{"compound": "TiAl3-type Ga3Hf", "method": "PBEsol + Boltzmann transport with electron-phonon scattering", "remark": "the same calculation in r2SCAN missed its lab check on Hall coefficients for a constant mean free path; the functionals disagree on the Hall coefficient's sign", "ordinary weak-field Hall coefficient at 295 K (negative if electron-like) (field along a) [×10⁻¹⁰ m³/C]": -0.270, "ordinary weak-field Hall coefficient at 295 K (negative if electron-like) (field along c) [×10⁻¹⁰ m³/C]": 0.965, "ordinary weak-field Hall coefficient at 295 K (negative if electron-like) (averaged over directions) [×10⁻¹⁰ m³/C]": 0.142, "phonon-limited Hall mobility at 295 K (from the means over directions) [cm²/(V s)]": 1.3}
{"compound": "HfRh3", "space_group": "Pm-3m", "method": "RPBE + Boltzmann transport with electron-phonon scattering", "remark": "the same calculation in r2SCAN missed its lab check on Hall coefficients for a constant mean free path", "ordinary weak-field Hall coefficient at 295 K (negative if electron-like) [×10⁻¹⁰ m³/C]": 2.78, "phonon-limited Hall mobility at 295 K [cm²/(V s)]": 21}
{"compound": "D024 Pd3Hf", "space_group": "P6_3/mmc, #194", "system": "r2SCAN structure", "method": "HSE06 + Boltzmann transport with a constant mean free path", "remark": "the same calculation in r2SCAN missed its lab check; a component's sign depends on the scattering that is assumed", "ordinary weak-field Hall coefficient at 295 K (negative if electron-like) (field along a) [×10⁻¹⁰ m³/C]": -3.02, "ordinary weak-field Hall coefficient at 295 K (negative if electron-like) (field along c) [×10⁻¹⁰ m³/C]": 15.7, "ordinary weak-field Hall coefficient at 295 K (negative if electron-like) (averaged over directions) [×10⁻¹⁰ m³/C]": 3.22}
{"compound": "D022 HfAl3", "method": "r2SCAN + Boltzmann transport with electron-phonon scattering", "remark": "this method missed its lab check on Hall coefficients for a constant mean free path", "ordinary weak-field Hall coefficient at 295 K (negative if electron-like) (field along a) [×10⁻¹⁰ m³/C]": 0.015, "ordinary weak-field Hall coefficient at 295 K (negative if electron-like) (field along c) [×10⁻¹⁰ m³/C]": 1.69, "ordinary weak-field Hall coefficient at 295 K (negative if electron-like) (averaged over directions) [×10⁻¹⁰ m³/C]": 0.572, "phonon-limited Hall mobility at 295 K (from the means over directions) [cm²/(V s)]": 6.1}
{"compound": "Lu5Pt3", "space_group": "P63/mcm", "system": "r2SCAN structure", "method": "PBEsol + Boltzmann transport with a constant relaxation time", "remark": "the same calculation in r2SCAN missed its lab check on Hall coefficients for a constant mean free path; a component's sign depends on the scattering that is assumed", "ordinary weak-field Hall coefficient at 295 K (negative if electron-like) (field along a) [×10⁻¹⁰ m³/C]": 2.33, "ordinary weak-field Hall coefficient at 295 K (negative if electron-like) (field along c) [×10⁻¹⁰ m³/C]": 0.848, "ordinary weak-field Hall coefficient at 295 K (negative if electron-like) (averaged over directions) [×10⁻¹⁰ m³/C]": 1.83}
{"compound": "SrPdSn3", "space_group": "I4mm", "system": "r2SCAN structure", "method": "r2SCAN + Boltzmann transport with a constant mean free path", "remark": "this method missed its lab check; a component's sign depends on the scattering that is assumed; the bands' parts of the mean Hall coefficient nearly cancel, so unequal scattering could change even its sign", "ordinary weak-field Hall coefficient at 295 K (negative if electron-like) (field along a) [×10⁻¹⁰ m³/C]": -0.963, "ordinary weak-field Hall coefficient at 295 K (negative if electron-like) (field along c) [×10⁻¹⁰ m³/C]": 4.70, "ordinary weak-field Hall coefficient at 295 K (negative if electron-like) (averaged over directions) [×10⁻¹⁰ m³/C]": 0.924}
{"compound": "ZrSb", "space_group": "P213", "system": "r2SCAN structure", "method": "LAK + Boltzmann transport with a constant relaxation time", "remark": "the same calculation in r2SCAN missed its lab check on Hall coefficients for a constant mean free path; the mean Hall coefficient's sign depends on the scattering that is assumed", "ordinary weak-field Hall coefficient at 295 K (negative if electron-like) [×10⁻¹⁰ m³/C]": -0.561}
{"compound": "Rh5Sc3B2", "space_group": "P4/mbm, #127", "system": "r2SCAN structure", "method": "HSE06 + Boltzmann transport with a constant relaxation time", "remark": "the same calculation in r2SCAN missed its lab check on Hall coefficients for a constant mean free path; so anisotropic that a polycrystal's value can lie far from the mean", "ordinary weak-field Hall coefficient at 295 K (negative if electron-like) (field along a) [×10⁻¹⁰ m³/C]": 5.60, "ordinary weak-field Hall coefficient at 295 K (negative if electron-like) (field along c) [×10⁻¹⁰ m³/C]": 11.7, "ordinary weak-field Hall coefficient at 295 K (negative if electron-like) (averaged over directions) [×10⁻¹⁰ m³/C]": 7.64}
{"compound": "Rh5Y", "space_group": "P6/mmm, #191", "system": "r2SCAN structure", "method": "r2SCAN + Boltzmann transport with a constant relaxation time", "remark": "this method missed its lab check on Hall coefficients for a constant mean free path", "ordinary weak-field Hall coefficient at 295 K (negative if electron-like) (field along a) [×10⁻¹⁰ m³/C]": 0.790, "ordinary weak-field Hall coefficient at 295 K (negative if electron-like) (field along c) [×10⁻¹⁰ m³/C]": 0.709, "ordinary weak-field Hall coefficient at 295 K (negative if electron-like) (averaged over directions) [×10⁻¹⁰ m³/C]": 0.763}
{"compound": "1T'-TaTe2", "space_group": "C2/m, #12", "system": "r2SCAN structure, axes b < c < a", "method": "PBEsol + Boltzmann transport with a constant mean free path", "remark": "the same calculation in r2SCAN missed its lab check; without dispersion, so weakly bound layers or chains may lie too far apart; so anisotropic that a polycrystal's value can lie far from the mean", "ordinary weak-field Hall coefficient at 295 K (negative if electron-like) (averaged over directions) [×10⁻¹⁰ m³/C]": -3.68}
{"compound": "SrPd2P2", "space_group": "I4/mmm", "system": "r2SCAN structure", "method": "r2SCAN with spin–orbit coupling + Boltzmann transport with a constant relaxation time", "remark": "the same calculation in r2SCAN missed its lab check on Hall coefficients for a constant mean free path; the mean Hall coefficient's sign depends on the scattering that is assumed", "ordinary weak-field Hall coefficient at 295 K (negative if electron-like) (field along a) [×10⁻¹⁰ m³/C]": -0.363, "ordinary weak-field Hall coefficient at 295 K (negative if electron-like) (field along c) [×10⁻¹⁰ m³/C]": 0.389, "ordinary weak-field Hall coefficient at 295 K (negative if electron-like) (averaged over directions) [×10⁻¹⁰ m³/C]": -0.113}
{"compound": "Zn5Sr", "space_group": "P6/mmm, #191", "system": "r2SCAN structure", "method": "LAK + Boltzmann transport with a constant mean free path", "remark": "the same calculation in r2SCAN missed its lab check", "ordinary weak-field Hall coefficient at 295 K (negative if electron-like) (field along a) [×10⁻¹⁰ m³/C]": 1.80, "ordinary weak-field Hall coefficient at 295 K (negative if electron-like) (field along c) [×10⁻¹⁰ m³/C]": 0.378, "ordinary weak-field Hall coefficient at 295 K (negative if electron-like) (averaged over directions) [×10⁻¹⁰ m³/C]": 1.33}